Simulation summary

Ba$_3$In$_2$O$_6$(001) (I4/mmm) on BaZrN$_2$(001) (P4/nmm) | r2SCAN+rVV10 | work per unit area to separate the interface into two free surfaces 1.50 J m⁻² | shortest interatomic distance across the interface 2.50 Å | interfacial dipole 0.589 eV
P42/mnm MoO2(100) on C2/c SrSiO3(10-1) | r2SCAN+rVV10 (remark: this method failed a lab check: work of separation) | work per unit area to separate the interface into two free surfaces 0.971 J m⁻²
P-3m1 La2O3(0001) on P4mm BaTiO3(100), fit 2 | r2SCAN+rVV10 with HSE06 band edges | valence band offset of La$_2$O$_3$ with respect to BaTiO$_3$ -0.0782 eV | conduction band offset of La$_2$O$_3$ with respect to BaTiO$_3$ 1.91 eV
monolayer WSSe (Se side down) on Au(100) | r2SCAN+rVV10 | unrelaxed work of adhesion 0.666 J m⁻² | interlayer spacing at the contact 2.86 Å | contact work function 5.17 eV | vacuum level (VL) shift due to the added sheet -0.0157 eV
Bi$_2$TeO$_6$(010) (Cmce) on Si$_3$Ge(110) (P$\bar{4}$m2) [diamond structure (100)], fit 2 | r2SCAN+rVV10 | shortest interatomic distance across the interface 1.63 Å | interfacial dipole 1.37 eV
β-In0.25Al0.75GaO3/β-Ga1.5Al0.5O3 heterostructure on β-In0.25Al0.75GaO3(010) | a dielectric-dependent hybrid + SOC | conduction band offset of β-Ga1.5Al0.5O3 with respect to β-In0.25Al0.75GaO3 -0.0474 eV | calculated band gap of β-In0.25Al0.75GaO3 5.55 eV | calculated band gap of β-Ga1.5Al0.5O3 5.45 eV
GaSe(0001) (P$\bar{6}$m2) on NaScO$_2$(10$\bar{1}$4) (R$\bar{3}$m), fit 2 | r2SCAN+rVV10 | work per unit area to separate the interface into two free surfaces 0.332 J m⁻² | shortest interatomic distance across the interface 3.05 Å | interfacial dipole 0.164 eV
Zr(0001) (P6$_3$/mmc) on BaMg$_2$Bi$_2$(0001) (P$\bar{3}$m1) | r2SCAN+rVV10 with HSE06 band edges (remark: this method failed a lab check: a barrier's change between two metals on one substrate) | φ$_{Bn}$ 0.160 eV
Fm-3m HfO2(110) on Fm-3m RbCl(100) | r2SCAN+rVV10 | work per unit area to separate the interface into two free surfaces 0.479 J m⁻² | shortest interatomic distance across the interface 2.70 Å | interfacial dipole 1.12 eV
Cmcm BaCu4S3(010) on Fddd RuAl2(101) | r2SCAN+rVV10 | work per unit area to separate the interface into two free surfaces 1.22 J m⁻² | shortest interatomic distance across the interface 2.43 Å | interfacial dipole -1.86 eV
Cu$_2$SnTe$_3$(101) (Imm2) on HfO$_2$(101) (P4$_2$/nmc) | r2SCAN+rVV10 | shortest interatomic distance across the interface 2.04 Å | interfacial dipole 0.199 eV
Fm-3m Cs2TeCl6(100) on P42/mnm SnO2(110) | r2SCAN+rVV10 with HSE06 band edges | valence band offset of Cs$_2$TeCl$_6$ with respect to SnO$_2$ 1.68 eV | conduction band offset of Cs$_2$TeCl$_6$ with respect to SnO$_2$ 2.02 eV
Mo$_2$GaC(0001) (P6$_3$/mmc) on K$_2$S(111) (Fm$\bar{3}$m) | r2SCAN+rVV10 | shortest interatomic distance across the interface 2.72 Å | interfacial dipole 4.04 eV
Ni$_3$P(110) (I$\bar{4}$) on CsH(100) (Fm$\bar{3}$m) | r2SCAN+rVV10 with HSE06 band edges (remark: this method failed a lab check: a barrier's change between two metals on one substrate) | φ$_{Bn}$ 0.397 eV | φ$_{Bp}$ 2.82 eV
β-Ga1.75Al0.25O3/β-Al1.25In0.5Ga0.25O3 heterostructure on β-Ga1.75Al0.25O3(010) | a dielectric-dependent hybrid + SOC (remark: this method failed a lab check: barrier for holes) | valence band offset of β-Ga1.75Al0.25O3 with respect to β-Al1.25In0.5Ga0.25O3 0.155 eV
P63/mmc Hf(10-10) on Fm-3m BaS(100) | r2SCAN+rVV10 | shortest interatomic distance across the interface 2.68 Å | interfacial dipole 1.93 eV
CdS(100) (F$\bar{4}$3m) grown on KAuO$_2$(010) (Pmmm) | r2SCAN+rVV10 with HSE06 band edges | valence band offset of CdS with respect to KAuO$_2$ 0.424 eV | conduction band offset of CdS with respect to KAuO$_2$ -0.366 eV
AgAlS$_2$(101) (I$\bar{4}$2d) grown on CaNb$_2$O$_4$(100) (Pbcm) | r2SCAN+rVV10 with HSE06 band edges | valence band offset of AgAlS$_2$ with respect to CaNb$_2$O$_4$ -1.60 eV | conduction band offset of AgAlS$_2$ with respect to CaNb$_2$O$_4$ -0.500 eV
Ba deposited on Ga$_2$AsSb(110) | r2SCAN with HSE06 band edges (remark: this method failed a lab check: a barrier's change between two contacts on one III–V crystal; this method failed a lab check: a barrier's change between two nitrides or other such compounds on Si or Ge) | φ$_{Bn}$ 0.128 eV | φ$_{Bp}$ 0.283 eV
Al(100) (Fm$\bar{3}$m) on PdSe(001) (P4$_2$/mbc) | r2SCAN+rVV10 | shortest interatomic distance across the interface 2.42 Å | interfacial dipole -0.861 eV
PtSn(10$\bar{1}$0) (P6$_3$/mmc) on Li$_2$AgSb(110) (F$\bar{4}$3m) | r2SCAN+rVV10 | shortest interatomic distance across the interface 2.63 Å | interfacial dipole 1.11 eV
SrO(100) (Fm$\bar{3}$m) on La$_2$Zr$_2$O$_7$(110) (Fd$\bar{3}$m) | r2SCAN+rVV10 | work per unit area to separate the interface into two free surfaces 1.16 J m⁻² | shortest interatomic distance across the interface 2.10 Å | interfacial dipole -1.06 eV
F-43m CuBr(110) on Pnma Ca3SiO(100) | r2SCAN+rVV10 | work per unit area to separate the interface into two free surfaces 1.74 J m⁻² | shortest interatomic distance across the interface 2.18 Å | interfacial dipole 2.70 eV
GaSb/Zn0.125Cd0.625Mg0.25Se on GaSb(110) | HSE06 + SOC (remark: this method failed a lab check: barrier for electrons) | conduction band offset of Zn$_{0.125}$Cd$_{0.625}$Mg$_{0.25}$Se with respect to GaSb -0.469 eV